[MACE-MPA-0 (machine-learned potential)] LaNiCuGa [R3m], -1.5% uniaxial strain along [1-100]: lowest optical phonon at the zone centre (negative if imaginary) = 71.23 cm⁻¹
[PBEsol] orthorhombic La2Co4Sb3As [Amm2]: lowest optical phonon at the zone centre (negative if imaginary) = 65.24 cm⁻¹
[PBEsol] tetragonal TiTaGe [P4/nmm]: lowest optical phonon at the zone centre (negative if imaginary) = 71.77 cm⁻¹
[MACE-MPA-0 (machine-learned potential)] tetragonal Ni5Ag [P4/mmm]: lowest optical phonon at the zone centre (negative if imaginary) = 81.30 cm⁻¹
[PBEsol] rhombohedral Pb5SSe3Te [R3m]: lowest optical phonon at the zone centre (negative if imaginary) = 31.41 cm⁻¹
[PBEsol] cubic W3Ru [Fm-3m]: lowest optical phonon at the zone centre (negative if imaginary) = 59.43 cm⁻¹
[PBEsol] tetragonal ScPt5P [P4/mmm]: lowest optical phonon at the zone centre (negative if imaginary) = 78.87 cm⁻¹, resistivity from phonons at 300 K (in the basal plane) = 17.79 μΩ cm, resistivity from phonons at 300 K (along c) = 12.53 μΩ cm, electron-phonon coupling constant λ = 0.161, electrons' mean free path at 300 K = 29.83 nm
[r2SCAN] orthorhombic lanthanum silver oxysulfide [Cmme]: lowest optical phonon at the zone centre (negative if imaginary) = 22.16 cm⁻¹